Q: What does r²SCAN give for La3Ga3V2O12 (space group Ia-3d)?
A: The formation energy is -2.90 eV per atom.

Task: estimate the r2SCAN+rVV10 result for Sb2TeSe2 (space group R3m).
Answer: formation energy -0.23 eV per atom

Task: estimate the r²SCAN result for Na2HgGeS4 (space group I-4).
Answer: formation energy -0.79 eV per atom

Task: estimate the r2SCAN+rVV10 result for HgIn4Se3 (space group Pmn2_1).
Answer: formation energy -0.37 eV per atom